Simulation summary

With HSE06, we obtain for a (11-20) slab of trigonal BaCd2CTe [P3m1, no. 156] (8.8 Å film) a calculated band-gap energy of 1.20 eV.
With PBEsol, we obtain for the point defect Al_Si in 3C-SiC (1 in 16) a length of lattice vector a of 4.374 Å, a mean dopant–neighbour distance over the 4 closest atoms of 1.984 Å and a relative change in volume per atom of 1.027 %.
Calculations on the (110) surface of Rb2NaCoF6 [Fm-3m] (6.1 Å film) with r2SCAN yield an E_surf of 0.38 J/m^2.
Calculations on the point defect Al_Ge in monoclinic ordered Sn0.5Ge0.25Si0.25O2 [P2, no. 3] (1 in 4) with r2SCAN+D3(BJ) yield a cell spin magnetic moment of 1 Bohr magnetons and a maximum site-projected spin moment of 0.104 Bohr magnetons.